1. ZnO (zinc monoxide), C on the Zn site, q = +2, with off-site relaxation of the carbon atom: r2SCAN meta-GGA (remark: rough, as an atom is too loosely held to be harmonic) C–O bond-stretching force constant k (3 closest O among the neighbours of C and of its original site) 27.4 eV/Å², C–O stretching force constant for the 4th nearest O among the neighbors of C and of its initial site -1.9 eV/Å²